DFT results

| Formula | Symmetry | Functional | Remark | Energy of mixing from WS2 and WTe2 in the R3m structure [meV/atom] |
|---|---|---|---|---|
| W3Te2S4 | P1 | LAK | doubtful: it includes the strain energy of another functional's geometry | 13.25 |